First-principles data

Formula & System & Functional & Remark & TS energy vs. gas-phase reactant [eV] \\
\hline
the reaction SiH3Cl* → SiH2Cl* + H* on Si-terminated tetragonal WSi2(112) precovered with 8.0 Cl per nm² & 1.24 nm² cell & optB88-vdW//rev-vdW-DF2 & the same calculation in rev-vdW-DF2 missed its lab check on clean surfaces' barriers; the layer has a lower arrangement that the search missed; the surface itself rearranges; the layer rearranges into a higher form than its reference, and a lower one may exist; may include a further rebuilding of the surface & 1.08 \\
reaction Al(N(CH3)2)3* → Al(N(CH3)2)2* + N(CH3)2* on Al/Ni-terminated NiAl(110) precovered with 2.4 Me-amd per nm² & 1.64 nm² cell, Me-amd: N,N'-dimethylacetamidinate & RPBE//rev-vdW-DF2 & the saddle has no imaginary mode on a rigid slab; any barrier to entering the layer is left out & 3.64 \\